Calculated properties

formula  system  theory  remark  conduction-band offset from the electrode Fermi level (P away from the interface) [eV]  electron Schottky barrier height with polarization pointing toward the interface [eV]  hole barrier Φh at the interface with negative bound polarization charge [eV]  Schottky barrier for holes ΦBp (P toward the contact) [eV]
orthorhombic (Pca2_1) Hf₀.₅Zr₀.₅O₂(111) ferroelectric capacitor with Ru(0001) electrodes at zero bias  6 cation planes thick, ordered alloy, hcp Ru strained to fit the film, abrupt single-domain model, polarization counted from cubic fluorite, with Si in place of all the outermost cations at its top interface, polarized toward the top interface  r2SCAN+rVV10  the same calculation in HSE06 missed its lab check; the film became distorted at an interface  1.85  2.33  2.62  2.15
tetragonal BaTiO₃(001) film (space group P4mm) between two short-circuited RuO₂-terminated SrRuO₃(001) electrodes  17 cation planes thick, ending in BaO, cubic perovskite SrRuO3 strained to fit the film, abrupt single-domain model, with La in place of all the outermost cations at its top interface, polarized away from the top interface, reached by spontaneous reversal from the opposite polarity  TASK on r2SCAN+rVV10 geometries  the same calculation in HSE06 missed its lab check; sensitive to spin; a band edge is near the Fermi level in r2SCAN+rVV10, so carriers may spill into the film  0.51  0.24  2.11  2.38
shorted thin-film capacitor of wurtzite-structured Al₀.₆₇Sc₀.₃₃N(0001) with Al-terminated IrAl(001) as top and bottom electrodes  monodomain layer 8 cation planes thick, lower-fraction cation ordered into zigzag chains, abrupt junctions, IrAl (CsCl prototype) strained to be commensurate with the layer  RPBE on r2SCAN+rVV10 geometries  the same calculation in HSE06 missed its lab check; the electrode is strained by up to 5.7%; a band edge may be pinned at the Fermi level  0.27  1.41  2.83  1.69
short-circuited Al(111)/wurtzite Al₀.₆₇Sc₀.₃₃N(0001)/Al(111) capacitor  8 cation planes thick, ordered alloy with zigzag chains of the rarer cation, fcc Al strained to fit the film, abrupt single-domain model, with 1/3 N removed and 1/3 O added for each outermost cation at its top interface, polarized toward the top interface  r2SCAN+rVV10  the same calculation in HSE06 missed its lab check; an electrode reconstructed  0.92  0.44  2.30  2.78
short-circuited Pd(111)/wurtzite AlN(0001)/Pd(111) capacitor  film thickness 8 cation planes, face-centered cubic palladium strained in-plane to match the film, atomically sharp interfaces, single-domain state  PBEsol on r2SCAN+rVV10 geometries  the same calculation in HSE06 missed its lab check  3.09  2.73  1.12  1.48
short-circuited TaN(111)/Pca2_1-Hf₀.₅Zr₀.₅O₂(001)/TaN(111) heterostructure with each electrode terminated by its Ta plane  thickness: 6 cation planes, alloy: ordered, electrodes: TaN (B1) strained to the film, model: abrupt single-domain, P reference: cubic fluorite  RPBE on r2SCAN+rVV10 geometries  the same calculation in HSE06 missed its lab check; the film is so thin that its interfaces distort its middle; an electrode reconstructed  0.93  1.48  3.29  2.73
shorted thin-film capacitor of wurtzite-structured Al₀.₆₇Sc₀.₃₃N(0001) with N-terminated TiN(111) as top and bottom electrodes  monodomain ordered-alloy ferroelectric (zigzag minority-cation chains) 8 cation layers thick, B1 TiN constrained to its in-plane lattice, abrupt interfaces  LDA on r2SCAN+rVV10 geometries  the same calculation in HSE06 missed its lab check; the electrode is strained by up to 5.6%  2.09  2.10  0.65  0.64
tetragonal PbTiO₃(001) thin film (space group P4mm) with platinum (001) top and bottom electrodes shorted together  17 cation planes thick, ending in TiO2, fcc Pt strained to fit the film, abrupt single-domain model, with Hf in place of all the outermost cations at its top interface, polarized toward the top interface  r2SCAN+rVV10  the same calculation in HSE06 missed its lab check  1.11  1.72  0.97  0.36